First-principles data

With r²SCAN+SOC, we obtain for C10H14ClN3O2 (Cc) a spin splitting ΔEVB of 0.00 meV and a spin-splitting energy ΔE (CB) of 0.00 meV.
With r2SCAN, we obtain for CaEu2O8V2 (R-3m) a μ0M of 0.94 T.